Within DFT-PBE, GaSc4N5 in R-3m is found to have a volume per atom of 11 Å^3/atom.
Within DFT-PBE, InAl<sub>2</sub>N<sub>3</sub> in Immm (remark: doubtful) is found to have an electron effective mass m* of 0.34 m0.
Ru<sub>2</sub>IrNiSi<sub>8</sub> in R3m was studied in vdW-DF-cx, where its DOS within ~0.4 eV of E<sub>F</sub> equals 0.393 states/eV per atom.
Within DFT (LDA), CsNaCl2 in R-3m (+1.5% biaxial strain parallel to (0001)) is found to have a calculated E<sub>g</sub> (direct) of 4.471 eV.
Within DFT (LDA), Si<sub>6</sub>GeC<sub>5</sub> in P31m (-2% biaxial strain in the (0001) plane) is found to have a calculated E<sub>g</sub> (direct) of 1.253 eV.
Within DFT (LDA), Zn<sub>3</sub>InAlO<sub>6</sub> in R3m (+1% biaxial strain in the (0001) plane) is found to have a strain energy of 1.894 meV per atom and a mean in-plane stress (negative in compression) of 2.668 GPa.
Within HSE06@PBE, Mg3CdZn4O8 in Pm is found to have a calculated band gap E<sub>g</sub> of 3.0 eV.
Within HSE03, a sheet of Mg2SnBr6 is found to have a calculated band gap E<sub>g</sub> of 3.5 eV.